1. triclinic Hg₄Mg₂S₂TeSe₃ (P1): optPBE-vdW (remark: doubtful: it includes the strain energy of another functional's geometry) energy of mixing from MgHg2STe2 and MgHg2SSe2 in the Cm structure -2.688 meV/atom
2. triclinic Hg₂MgSTeSe (P1): DFT-LDA (remark: doubtful: it includes the strain energy of another functional's geometry) energy of mixing from MgHg2STe2 and MgHg2SSe2 in the Cm structure -10.29 meV/atom